gaseous GaH2(NHMe)⁺, doublet, cation of: dihydrido(methylamido)gallium
functional: ωB97X-D3(BJ)
zero-point energy: 1.804 eV

gaseous AlH2(iPr), name: dihydrido(isopropyl)aluminium
functional: ωB97X-D3(BJ)
zero-point energy: 2.889 eV

gaseous GeMeBr3⁺, doublet, cation of: tribromo(methyl)germane
functional: ωB97X-D3(BJ)
zero-point energy: 1.089 eV
lowest harmonic wavenumber: 78 cm-1
highest harmonic wavenumber: 3194 cm-1

gaseous SiH3(OAc), name: (acetato)silane
functional: ωB97X-D3(BJ)
zero-point energy: 2.120 eV

gaseous Si(iPr)Cl2⁺, singlet, cation of: dichloro(isopropyl)silicon
functional: ωB97X-D3(BJ)
zero-point energy: 2.682 eV

gaseous GaCl(OH)⁺, singlet, cation of: chloro(hydroxo)gallium
functional: ωB97X-D3(BJ)
zero-point energy: 0.390 eV

gaseous GaMe3(NHMe2)⁺, doublet, cation of: (dimethylamine)trimethylgallium
functional: ωB97X-D3(BJ)
zero-point energy: 5.507 eV

gaseous GeF4(NH3)⁺, doublet, in loosely held pieces, cation of: amminetetrafluorogermanium
functional: ωB97X-D3(BJ)
zero-point energy: 1.202 eV

gaseous SiCl2(py)⁺, doublet, cation of: dichloro(pyridine)silicon
functional: ωB97X-D3(BJ)
zero-point energy: 2.633 eV

gaseous AlH(PH3)⁺, doublet, cation of: hydrido(phosphine)aluminium
functional: ωB97X-D3(BJ)
zero-point energy: 0.894 eV
lowest harmonic wavenumber: 66 cm-1
highest harmonic wavenumber: 2558 cm-1

gaseous Mo(EtCp)H2, name: (ethylcyclopentadienyl)dihydridomolybdenum
functional: ωB97X-D3(BJ)
zero-point energy: 4.164 eV

gaseous GeS⁻, doublet, anion of: germanium monosulfide
functional: ωB97X-D3(BJ)
zero-point energy: 0.031 eV
harmonic wavenumber: 508 cm-1